When Si3N4 (amorphous) is measured, the electron mass is 0.5 m_e (film, approximate value). According to GFN1-xTB (tight binding), beta-Si₃N₄ (+2% equibiaxial strain in (0001), other strain components zero) has a CBM effective mass of 1.25 m_e. According to PBE, SnGe₂N₄ (No. 6) (under uniaxial strain of -1.5% in the [100] direction) has a CBM effective mass of 0.18 m_e.